First-principles data

FeAl6Si2(10-10) slab [P-62m, No. 189], 11.5 Å film | hybrid DFT (HSE06) | work function: 3.85 eV
Co2ZnAl3(110) slab [P4/mmm, No. 123], 8.1 Å film | HSEsol (remark: doubtful) | work function: 4.63 eV
HfNb6Mo2, (001) film, about 9 Å thick (on the ordered crystal's own axes), with Ta for the outermost Nb | DFT (PBEsol) | work function: 3.80 eV
TaAl(100) slab [I4_1/amd, No. 141], 9.8 Å film | HSE03 | work function: 4.53 eV
tricopper silicide(111) slab [Pm-3m, No. 221], 4.2 Å film | DFT (r2SCAN) | work function: 4.69 eV
Ti3In2Se6(010) slab [C2/m, No. 12], 5.3 Å film | DFT (PBEsol) | work function: 4.57 eV
HfMo2N3(10-10) slab [P6_322, No. 182], 13.0 Å film | HISS (remark: doubtful: the differences between the cells may be largely numerical noise or rounding) | work function: 3.14 eV
CdHgS2(10-10) slab [R-3m, No. 166], 4.7 Å film | hybrid DFT (HSE06) | work function: 5.27 eV
NbCoP [Pnma], (010) surface, 3.6 Å film | hybrid DFT (HSE06) | work function: 4.45 eV
CaAgGe2, (010) film, about 8 Å thick (on the ordered crystal's own axes), with Au for the outermost Ag | DFT (LDA) | work function: 4.26 eV
MgMnSi [P4/nmm], (100) surface, 5.7 Å film | hybrid DFT (HSE06) (remark: doubtful) | work function: 4.18 eV
Fe4PdNi7 [P-1], (001) surface, 12.3 Å film | DFT (r2SCAN) | work function: 5.00 eV
CaAg2Ga(10-10) slab [R-3m, No. 166], 6.5 Å film | HISS | work function: 3.36 eV
Hf2S3Se, neutral Hf vacancy (next to 3 S and 3 Se) in a sheet, 36-atom cell | DFT (r2SCAN) (remark: doubtful) | work function: 6.52 eV
CuInSn(110) slab [F-43m, No. 216], 17.8 Å film | hybrid DFT (HSE06) | work function: 4.29 eV
TaWMo2(010) slab [Imm2, No. 44], 9.0 Å film | hybrid DFT (HSE06) | work function: 4.64 eV